Calculated properties

formula, space group, case, functional, typical spacing from one iridium atom to the closest other iridium atom [Å], typical distance d(Ir–Ta) to the closest Ta atom [Å], typical spacing from one tantalum atom to the closest other tantalum atom [Å]
Ta, Im-3m, "randomly placed Ir atoms on Ta sites, 12.0 per 100 lattice sites", PBEsol, 3.08, 2.73, 2.79